First-principles data

We ran r2SCAN meta-GGA on YMgCu2 (Fm-3m) and found that its DOS at the Fermi level is 0.71 per eV per atom.
We ran r2SCAN meta-GGA on Ca6Ni2Bi (Immm) and found that its DOS at the Fermi level is 0.50 per eV per atom.